At the one-shot HSE06 on r2SCAN+rVV10 orbitals and geometries level, a vacuum-separated ZrO2 (010) slab containing 6 cation planes and constructed from the non-centrosymmetric orthorhombic structure (space group Pca2_1) (polar axis c, at +1.5% biaxial strain, bare) (remark: not checked against measurements; it may have no barrier to the lower form; only metastable; the k-mesh can miss a band edge) shows an ionisation energy (mean of both faces) of 8.13 eV, an electron affinity (mean of both faces) of 2.98 eV and a calculated band gap (counting any surface states) of 5.16 eV.